| compound | space group | case | method | surface energy [J/m2] |
|---|---|---|---|---|
| Mg₂Pt | I4/mcm | (100) slab, outermost layer a half-occupied layer of Pt, subsurface Mg | DFT-r2SCAN | 1.3 |